Simulation summary

r²SCAN ΔSCF on r²SCAN+rVV10 geometries predicts that a Si atom (in C5H16NSi, which has no bond to the surface; bonded to N and 3 C) of reacted SiMe3(NMe2) (turned into C5H16NSi (with H from the slab, with no bond to the surface)) on low quartz SiO2(10-10) with 7.6 vicinal hydroxyls per nm² (coverage 0.76 per nm²) (remark: not checked against measurements; other products may be lower) has a core-level Si 2p3/2 binding-energy shift (relative to Si bonded to N and 3 C in gaseous SiMe3(NMe2)) of 1.43 eV, an initial-state part of the Si 2p3/2 shift (relative to Si bonded to N and 3 C in gaseous SiMe3(NMe2)) of 2.07 eV and a final-state (screening) part of the Si 2p3/2 shift (relative to Si bonded to N and 3 C in gaseous SiMe3(NMe2)) of -0.64 eV. PBEsol ΔSCF on r²SCAN+rVV10 geometries gives a Si atom (bonded to 3 O and C, and to O of the surface) of intact adsorbed Si(nPr)(OMe)3 on hydroxylated (-111) surface of monoclinic ZrO2 with 4.5 bridging OH groups per nm² (coverage 0.75 per nm²) (remark: not checked against measurements; a bond of the surface opens) a core-level Si 2p3/2 binding-energy shift (relative to Si bonded to 3 O and C in gaseous Si(nPr)(OMe)3) of 0.04 eV. PBEsol ΔSCF on r²SCAN+rVV10 geometries gives a Si atom (bonded to N and 3 C; one of 2 alike) of intact adsorbed SiMe3(NHSiMe3) on (001) facet of monoclinic-phase HfO2, fluorinated to 7.6 bridging F per nm² (coverage 0.95 per nm²) (remark: not checked against measurements; one of several forms of this termination; the surface is metastable, as it has a lower form) a core-level Si 2p3/2 binding-energy shift (relative to Si bonded to N and 3 C in gaseous SiMe3(NHSiMe3)) of 0.05 eV.